In2Ga2As3Sb in P3m1 by DFT-r2SCAN -> a 4.228 angstrom, c lattice constant 14.05 angstrom, density 5.463 g/cm^3, average nearest-neighbour interatomic distance 2.554 angstrom, minimum first-shell distance around Sb 2.734 angstrom, maximum distance from Sb to its first-shell neighbors 2.820 angstrom
Sr₂PdCuN in P4/mmm, No. 123 by PET-MAD-S 1.6 (machine-learned potential) -> lowest Γ-point phonon frequency excluding acoustic modes (imaginary reported as negative) 56.34 cm⁻¹